Crystal  Space group  Case  Theory  Bulk modulus [GPa]  measured
antiperovskite Sr3PbO  -  -  MACE-MPA-0 (machine-learned potential)  45  -
rhombohedral Ti3Nb2C2N3  R3m  -  MACE-MPA-0 (machine-learned potential)  294  -
cubic Al3BAs4  P-43m  -  r²SCAN+D4  87  -
monoclinic MgMo4Al  C2/m  -  PET-OMat-S (machine-learned potential)  144  -
trigonal MgZn2PAs  P3m1  -  PET-MAD-S 1.6 (machine-learned potential)  72  -
cubic PbSrSn2O6  Fm-3m  -  MACE-MPA-0 (machine-learned potential)  133  -
c-Si  -  -  modified Tersoff (force field)  99  bulk modulus 97.7 GPa (diamond, 0 K)
trigonal KPtS6I  P-31c  -  PET-OMat-S (machine-learned potential)  19  -
FeCoPdNi  Pmmm  -  SevenNet-l3i5 (machine-learned potential)  163  -
tetragonal BaCuRuAs2  I-4m2  -  SevenNet-l3i5 (machine-learned potential)  64  -
PbGe  F-43m  on the lattice of SnGe  LDA  65  -
tetragonal Sr2AlNbO6  P4/mmm  -  PBEsol  177  -
B2 ScCd  Pm-3m  -  LDA  86  -
trigonal Cd4Zn2S3Se3  P3m1  -  Stillinger-Weber (force field)  64  -
orthorhombic In2NP  Pmc2_1  -  r2SCAN  94  -
trigonal TiPBr  P3m1  -  MACE-MPA-0+D3(BJ) (machine-learned potential)  35  -
rhombohedral ordered CdS0.5Te0.5  R3m  -  LDA  52  -
tetragonal Fe5Pt2Ni3  P4/mmm  -  PET-OMat-S (machine-learned potential)  179  -
monoclinic Hf3Zr3Si2O16  C2  -  MACE-MPA-0+D3(BJ) (machine-learned potential)  219  -
moncheite (PtTe2)  -  -  LDA  74  -
monoclinic TiVO4  Pc  -  PET-OMat-S (machine-learned potential)  177  -
Ta2Fe3Ga  P63/mmc  -  PET-OMat-S (machine-learned potential)  193  -
orthorhombic CdMg4SSe4  Imm2  -  PET-MAD-S 1.6 (machine-learned potential)  50  -
tetragonal HfTiCoSi2  I-4m2  -  PET-OMat-S (machine-learned potential)  159  -